Formula & Space group & System & Functional & Remark & Result & measured \\
\hline
Ca122 & I4/mmm & - & r2SCAN & - & net spin moment 0.00 μ_B/atom & - \\
La$_{3}$Al$_{5}$O$_{12}$ garnet & - & gap: HSE06, wavelength: 589, thickness: 500 & r2SCAN with independent particles and HSE06's gap, at long wavelengths & - & static refractive index in the independent-particle approximation 1.84; Δn(ω→0) in the IPA 0.000 & - \\
Ti$_{2}$Mn$_{4}$Al$_{3}$ & I4/mmm & - & r2SCAN & - & maximum atomic magnetic moment μ$_{max}$ 3.29 μB; magnetic polarization J 0.00 T; absolute value of the spin polarization at E$_{F}$ 0.00 %; ferromagnetic stabilization energy relative to the lowest competing magnetic order -70 meV per magnetic atom & - \\
ZnAlSbTe & Pmm2 & (012) surface & r2SCAN+rVV10 & may be polar & surface energy 0.68 J/m^2 & - \\
Zr$_{6}$ZnBi$_{2}$ & P$\bar{6}$2m & - & r2SCAN & - & cell volume per atom 22.8 A^3/atom & - \\
GdY$_{3}$V$_{4}$O$_{16}$ & C222 & - & r2SCAN & - & G 52 GPa; tensile modulus 138 GPa & - \\
GdZnSn & P6$_{3}$/mmc & - & r2SCAN & - & maximum atomic magnetic moment μ$_{max}$ 7.14 μB; magnetic polarization J 0.00 T; absolute value of the spin polarization at E$_{F}$ 0.00 %; ferromagnetic stabilization energy relative to the lowest competing magnetic order -10 meV per magnetic atom & - \\
Mg3Fe20B6 & Fm-3m & - & r2SCAN & - & theoretical density 6.64 g/cm3; formation energy ΔE$_{cp}$ relative to the most competing phases 44 meV/atom; E$_{coh}$ 4.78 eV per atom; electronic DOS g(E$_{F}$) 0.39 per eV per atom & - \\
ScHf$_{2}$N$_{3}$ & P$\bar{3}$m1 & - & r2SCAN & - & cell volume per atom 11.5 A^3/atom & - \\
Ruddlesden-Popper strontium orthotitanate & I4/mmm & - & derived from r2SCAN and from AFQMC on cohesion (with the RPA's size correction) & - & volumetric cohesive energy from auxiliary-field quantum Monte Carlo 0.4408 eV/Å³ & - \\
barium trisulfide & P$\bar{4}$2$_{1}$m & - & diffusion Monte Carlo on cohesion (with LDA's fixed nodes) & - & DMC atomization energy per atom 3.90 eV per atom & - \\
ZnMnO$_{3}$ & R$\bar{3}$ & - & r2SCAN+U & - & G 63 GPa; tensile modulus 171 GPa & - \\
Sr2Sc2(B2O5)(BO3)2 & P-1 & - & r2SCAN & - & theoretical density 3.65 g/cm3; formation energy ΔE$_{cp}$ relative to the most competing phases 0 meV/atom; E$_{coh}$ 6.73 eV per atom & - \\
RbNaO & P4/nmm & - & r2SCAN & - & E$_{f}$ -1.21 eV per atom & - \\
RuO2 & P42/mnm & - & the RPA on formation and cohesion (on r2SCAN's orbitals) & - & cohesive energy in the random-phase approximation 4.84 eV per atom; ACFDT-RPA formation energy -1.01 eV per atom & cohesive energy 5.02 eV per atom (heats of formation), formation enthalpy -305 kJ/mol, or -1.054 eV/atom \\
PbMn7O12 & Im-3 & - & r2SCAN & - & E$_{f}$ -1.99 eV per atom & - \\
CuMn2O6 & Pnnm & - & r2SCAN+U & - & theoretical density 5.35 g/cm3; formation energy ΔE$_{cp}$ relative to the most competing phases 156 meV/atom; electronic DOS g(E$_{F}$) 0.65 per eV per atom & - \\
Rb$_{2}$SnO$_{2}$ & P$\bar{1}$ & - & r2SCAN+rVV10 & - & E$_{f}$ -1.56 eV per atom & - \\
TbAgGa2 & Pnma & (211) surface & r2SCAN & - & surface energy 1.12 J/m^2 & - \\
A15 V$_{3}$Sb & - & - & r2SCAN & - & E$_{f}$ -0.28 eV per atom & - \\
Li3BN2 & P21/c & - & HSE06 & - & calculated E$_{gap}$ 4.70 eV & - \\
V$_{3}$AsTe$_{3}$ & P6$_{3}$/m & - & r2SCAN+rVV10 & - & cell volume per atom 23.6 A^3/atom & - \\
CsNa$_{3}$P$_{4}$O$_{12}$·4H$_{2}$O & Imm2 & - & r2SCAN+rVV10 & - & theoretical density 2.59 g/cm3; formation energy ΔE$_{cp}$ relative to the most competing phases 36 meV/atom; E$_{coh}$ 4.51 eV per atom & - \\
Zr$_{6}$FeSb$_{2}$ & P$\bar{6}$2m & - & r2SCAN+DMFT at 600 K with a fixed double counting, paramagnetic & - & PM-state E$_{gap}$ (DMFT) 0.0 eV; m*/m$_{DFT}$ from DMFT 1.11; Sommerfeld coefficient γ per formula unit from DMFT 28.0 mJ/(mol K²); largest equal-time local moment ⟨m_z²⟩^(1/2) from dynamical mean-field theory (DMFT) 1.81 μB; maximum persistent local magnetic moment along one axis in the paramagnetic state (DMFT) 0.40 μB & - \\